Formula & Space group & System & Theory & E(ε) − E(0) [meV/atom] & Mean in-plane normal stress in the tension-positive convention [GPa] \\
\hline
Hf3TiC2S2 & P-3m1 & +2.4% biaxial strain in the (0001) plane & DFT (PBEsol) & 17.89 & 8.298 \\
CdHgSSe & Ima2, no. 46 & +1% (001) biaxial strain & DFT (r2SCAN) & 0.623 & 0.398 \\
FeP4Ru & P2/m, no. 10 & -1% (001) biaxial strain & MACE-MPA-0 (machine-learned potential) & 3.447 & -4.084 \\
YbPt & Pm-3m & +2.4% biaxial strain in the (111) plane & PET-OMat-S (machine-learned potential) & 12.60 & 4.095 \\